Calculated properties

Task: estimate the LDA result for MoCdN2 in #186.
Answer: average volume per atom 11.5 Å3/atom